Simulation summary

[r2SCAN] Co2Cu5Ni5 (C2/m, monoclinic), on the lattice of Co2Pt5Ni5: density of states within about 0.4 eV of the Fermi level = 0.939 states/eV per atom, spin polarisation near the Fermi level = -63.04 %, largest spin moment on one atom = 2.133 μB
[r2SCAN+rVV10] AsB3Ga5N7 (P3m1, trigonal): volume = 10.6 Å³/atom
[HSE06] CoLaPSi (P4/nmm, tetragonal): lowest optical phonon at the zone centre (negative if imaginary) = 65.92 cm⁻¹
[r2SCAN+D3(BJ)] AsS6Ta3 (P2_1/m, monoclinic): density of states within about 0.4 eV of the Fermi level = 0.405 states/eV per atom